Computed values

crystal & space group & method & result \\
\hline
LiAgPtCl$_6$ & P$\bar{3}$1c & r2SCAN shifted to the HSE06 gap & n$_o$(589 nm) 2.49; refractive index for 589 nm light polarised parallel to the c-axis 2.56 \\
RbCaBiBr$_6$ & P312 & r2SCAN shifted to the HSE06 gap + SOC & n$_o$(589 nm) 2.04; refractive index for 589 nm light polarised parallel to the c-axis 2.02 \\
La$_4$CoO$_8$ & C2/c & r2SCAN+U shifted to the HSE06 gap & refractive index at 589 nm in a direction 7° from the a axis 2.32; refractive index along the b axis at 589 nm 2.32; RI at 589 nm (close to the ab-plane normal) 2.40 \\
MgAl$_2$B$_{28}$ & Cm & r2SCAN shifted to the HSE06 gap & RI at 589 nm (close to the ab-plane normal) 3.30; refractive index at 589 nm in a direction 9° from the a axis 3.42; refractive index along the b axis at 589 nm 3.49 \\
K$_4$Au$_3$I & R$\bar{3}$m & r2SCAN shifted to the HSE06 gap & n$_o$(589 nm) 2.73; refractive index for 589 nm light polarised parallel to the c-axis 2.69 \\
TlInF$_3$ & I4/mmm & r2SCAN shifted to the HSE06 gap & n$_o$(589 nm) 1.84; refractive index for 589 nm light polarised parallel to the c-axis 1.95 \\
C$_8$H$_8$BrNO & P$\bar{1}$ & r2SCAN+rVV10 shifted to the HSE06 gap & index of refraction at 35° to the b-axis for a wavelength of 589 nm 1.59; refractive index at 589 nm in a direction 55° from the a axis 1.81; RI at 589 nm (34° from the c axis) 2.17 \\
HgZr(AsO$_4$)$_2$ & C2/m & r2SCAN shifted to the HSE06 gap & refractive index along the b axis at 589 nm 1.75; RI at 589 nm (close to the ab-plane normal) 1.79; refractive index at 589 nm in a direction 5° from the a axis 1.86 \\
NaAgZr$_2$F$_{11}$ & P$\bar{1}$ & r2SCAN shifted to the HSE06 gap & index of refraction at 56° to the b-axis for a wavelength of 589 nm 1.48; index of refraction at 39° to the b-axis for a wavelength of 589 nm 1.55; refractive index at 589 nm in a direction 37° from the a axis 1.58 \\
FrScPo$_2$ & P6$_3$/mmc & r2SCAN+rVV10 shifted to the HSE06 gap & n$_o$(589 nm) 3.66; refractive index for 589 nm light polarised parallel to the c-axis 3.32 \\
GaAl2Te3 & C2/m & r2SCAN+rVV10 shifted to the HSE06 gap & RI at 589 nm (8° from the c axis) 3.11; refractive index along the b axis at 589 nm 3.14; refractive index n for 589 nm light polarised nearly normal to the b–c plane 3.20 \\
CsRbAuSb & P2$_1$/m & r2SCAN+rVV10 shifted to the HSE06 gap & refractive index at 589 nm in a direction 21° from the a axis 2.67; RI at 589 nm (41° from the c axis) 3.61; refractive index along the b axis at 589 nm 3.90 \\
C$_{10}$H$_{10}$ClNO$_3$ & P$\bar{1}$ & r2SCAN+rVV10 shifted to the HSE06 gap & refractive index at 589 nm in a direction 41° from the a axis 1.55; RI at 589 nm (27° from the c axis) 1.98; index of refraction at 31° to the b-axis for a wavelength of 589 nm 2.17 \\
CsLiNpSe$_3$ & Cmcm & r2SCAN+rVV10 shifted to the HSE06 gap & index of refraction along a at a wavelength of 589 nm 2.80; refractive index along the b axis at 589 nm 2.31; refractive index for 589 nm light polarised parallel to the c-axis 2.69 \\
CsTlPu$_2$Cl$_8$ & P2/m & r2SCAN+rVV10 shifted to the HSE06 gap & refractive index at 589 nm in a direction 28° from the a axis 1.66; refractive index along the b axis at 589 nm 1.73; RI at 589 nm (26° from the c axis) 1.76 \\
Na$_2$CdThS$_4$ & P2/m & r2SCAN shifted to the HSE06 gap & RI at 589 nm (close to the ab-plane normal) 2.32; refractive index at 589 nm in a direction 4° from the a axis 2.45; refractive index along the b axis at 589 nm 2.48 \\
C9H18Cu2N7 & P-1 & r2SCAN+rVV10 shifted to the HSE06 gap & refractive index at 589 nm in a direction 48° from the a axis 1.62; RI at 589 nm (38° from the c axis) 1.69; index of refraction at 45° to the b-axis for a wavelength of 589 nm 1.71 \\
Mg$_3$VN$_3$ & Cmcm & r2SCAN shifted to the HSE06 gap & index of refraction along a at a wavelength of 589 nm 2.77; refractive index along the b axis at 589 nm 2.57; refractive index for 589 nm light polarised parallel to the c-axis 3.31 \\
LiSr$_3$NbO$_6$ & R$\bar{3}$c & r2SCAN shifted to the HSE06 gap & n$_o$(589 nm) 1.98; refractive index for 589 nm light polarised parallel to the c-axis 1.99 \\
Li$_2$TeI$_6$ & R$\bar{3}$ & r2SCAN shifted to the HSE06 gap + SOC & n$_o$(589 nm) 3.75; refractive index for 589 nm light polarised parallel to the c-axis 3.56 \\
Li$_2$TiV$_2$O$_6$ & P$\bar{1}$ & r2SCAN+U shifted to the HSE06 gap & index of refraction at 31° to the b-axis for a wavelength of 589 nm 1.97; refractive index at 589 nm in a direction 18° from the a axis 2.27; RI at 589 nm (54° from the c axis) 2.52 \\
K$_2$MgPd$_2$O$_6$ & C2/m & r2SCAN shifted to the HSE06 gap & refractive index at 589 nm normal to the ab plane 2.10; index of refraction along a at a wavelength of 589 nm 2.47; refractive index along the b axis at 589 nm 2.48 \\
Ca$_3$NiMnO$_6$ & R$\bar{3}$c & r2SCAN+U shifted to the HSE06 gap & n$_o$(589 nm) 2.11; refractive index for 589 nm light polarised parallel to the c-axis 2.20 \\
SrCo$_2$O$_4$ & Pmmn & r2SCAN+U shifted to the HSE06 gap & index of refraction along a at a wavelength of 589 nm 2.28; refractive index along the b axis at 589 nm 2.14; refractive index for 589 nm light polarised parallel to the c-axis 2.29 \\
PoCl & C2/m & r2SCAN shifted to the HSE06 gap + SOC & refractive index along the b axis at 589 nm 3.72; refractive index for 589 nm light polarised parallel to the c-axis 3.25; refractive index at 589 nm normal to the bc plane 4.45 \\
C$_8$H$_{18}$N$_2$NiO$_6$ & P2$_1$ & r2SCAN+rVV10 shifted to the HSE06 gap & refractive index at 589 nm normal to the ab plane 1.58; refractive index along the b axis at 589 nm 1.59; index of refraction along a at a wavelength of 589 nm 1.61 \\
CuF$_6$Np & I4/m & r2SCAN shifted to the HSE06 gap & n$_o$(589 nm) 1.54; refractive index for 589 nm light polarised parallel to the c-axis 1.52 \\
Ra$_3$CdGe$_2$O$_8$ & P$\bar{3}$m1 & r2SCAN shifted to the HSE06 gap & n$_o$(589 nm) 1.88; refractive index for 589 nm light polarised parallel to the c-axis 1.93 \\
Pb2NiPaS5 & Cmc21 & r2SCAN shifted to the HSE06 gap & index of refraction along a at a wavelength of 589 nm 3.56; refractive index along the b axis at 589 nm 3.58; refractive index for 589 nm light polarised parallel to the c-axis 3.02 \\
ZnFe(CO3)2 & P-1 & r2SCAN+U shifted to the HSE06 gap & refractive index at 589 nm normal to the ab plane 1.66; index of refraction at 43° to the b-axis for a wavelength of 589 nm 1.90; refractive index at 589 nm in a direction 14° from the a axis 1.91 \\
scheelite-type LiBiF$_4$ & - & r2SCAN shifted to the HSE06 gap + SOC & n$_o$(589 nm) 1.74; refractive index for 589 nm light polarised parallel to the c-axis 1.76 \\
LaWN$_3$ & Ama2 & r2SCAN shifted to the HSE06 gap & index of refraction along a at a wavelength of 589 nm 2.90; refractive index along the b axis at 589 nm 2.68; refractive index for 589 nm light polarised parallel to the c-axis 2.72 \\